Calculated properties

[r2SCAN+D3(BJ)] PbBeGe2P4 in I-4, No. 82 (remark: doubtful: it includes the strain energy of another functional's geometry): formation energy = 0.07 eV per atom
[r2SCAN] HfNb2CN2 in Immm: formation energy = -1.24 eV per atom
[HSE06] HgZn3S4 in P-43m (remark: doubtful: it includes the strain energy of another functional's geometry): formation energy = -0.74 eV per atom
[PBEsol] AgLi3Cl4 in I-42m, No. 121: formation energy = -1.51 eV per atom
[PBEsol] MgFr2Te2 in Ibam, No. 72: formation energy = -1.01 eV per atom
[HSE06] CaAlSi in I41md (remark: doubtful: it includes the strain energy of another functional's geometry): formation energy = -0.38 eV per atom
[PET-OMat-S (machine-learned potential)] InY3 in P4/mmm, No. 123: formation energy = -0.26 eV per atom
[HSE06] ZnHfSc2 in P4/mmm, No. 123: formation energy = -0.18 eV per atom
[MACE-MPA-0 (machine-learned potential)] ordered Ru2Ge0.5Si0.5 in P4/mmm, No. 123: formation energy = 0.06 eV per atom
[vdW-DF-cx] ordered Cs2Te0.5Se0.5 in P4/mmm, No. 123: formation energy = -1.30 eV per atom
[r2SCAN] AlZnBS4 in I-4, No. 82: formation energy = -0.91 eV per atom
[r2SCAN] ordered Ge1.5Sn1.5C in Pmm2, No. 25: formation energy = 0.49 eV per atom
[rVV10] ordered GaTe0.125Se0.875 in P3m1, No. 156: formation energy = -0.52 eV per atom
[MACE-MPA-0 (machine-learned potential)] Ga2AgAu2Sc in P-3m1, No. 164: formation energy = -0.45 eV per atom
[r2SCAN] ordered Ti0.5Zr0.5Se0.5Te1.5 in P3m1, No. 156 (remark: doubtful: it includes the strain energy of another functional's geometry): formation energy = -0.95 eV per atom
[rVV10] Zr3WSe4Te4 in P3m1, No. 156: formation energy = -0.66 eV per atom